DFT results

Compound	System	Theory	Remark	Result
bare Cu2O(111)	surface Cu atom (bonded to O, and to Cl of the adsorbate; 0.7 Å below the adsorbate-free surface's top heavy atom; one of 3 alike) beside the adsorbed product of the step HfCl4 → HfCl3* + Cl*, coverage 0.81 per nm²	HSE06 ΔSCF on r²SCAN+rVV10 geometries	its lab check passed, but had no case like this; another termination may be more stable; the surface is metastable, as it has a lower form; the product may have lower forms; less sure, as electrons probably drifted into a level that the hole pulls down; less sure for a transition metal in a compound	ΔBE(Cu 2p3/2) vs. the substrate peak -0.10 eV
gaseous (N,N'-diisopropylacetamidinato)copper dimer ([Cu(iPr-amd)]2)	Cu atom (bonded to 2 N; one of 2 alike), molecule in vacuo	PBEsol ΔSCF on r²SCAN+rVV10 geometries	its lab check passed, but lacked some of these elements; less sure for a transition metal in a compound	core-level Cu 2p3/2 binding-energy shift (relative to Cu bonded to 2 O and 2 C in gaseous Cu(hfac)(vtms)) -2.14 eV